Calculations on Ca substituting for La (next to 4 La and 12 Pt) in La3YPt8 in Cm (1 in 9) with hybrid DFT (HSE06) (remark: doubtful: the average over energy may be far from the value at the Fermi level itself, and can even change the other way) yield a density of states within about 0.4 eV of the Fermi energy of 0.380 states/eV per atom. With DFT (PBEsol), we obtain for ordered Zr₀.₅Ti₀.₅PdSi₂ in Pm, #6 a density of states within about 0.4 eV of the Fermi energy of 0.451 states/eV per atom.